First-principles data

A (010)-oriented surface of CuBiO₂ (C2/m, no. 12) (slab thickness = 9.0 Å) was studied in r2SCAN+D3(BJ), where its surface formation energy equals 0.55 J/m^2.
Within r²SCAN, nadorite (PbSbO₂Cl) is found to have a computed band-gap energy of 2.28 eV.
A (100)-oriented surface of SrPd₂Sb₂ (P4/nmm, no. 129) (slab thickness = 11.6 Å) was studied in PET-MAD-S 1.6 (machine-learned potential), where its surface formation energy equals 0.71 J/m^2.
Within WC, Hf₄RhCu (P4/mmm, no. 123) is found to have an electronic DOS in a window of about ±0.2 eV centered on the Fermi energy of 0.597 states/eV per atom.